Simulation summary

Crystal & Case & Method & Remark & Mean effective coordination number (ECoN) of Nd & Average Nd bond length [Å] & Average Bader charge of Nd [e] & d_min(Nd–Nd) [Å] & Closest Nd-to-O-vacancy distance [Å] & Change in bond vectors far from the dopant atoms (mean) [Å] \\
\hline
a free-standing (100) film of 6 cation layers cut from polar orthorhombic (Pca21) HfO2 & polar axis c, 1×2 cell, bare, doped with 2 Nd for Hf and 1 O vacancy per 51 Å² cell, dopants in the middle layers & r2SCAN+rVV10 & not checked against measurements; the doped film is only metastable & 5.95 & 2.340 & 2.12 & 3.50 & 2.06 & 0.14 \\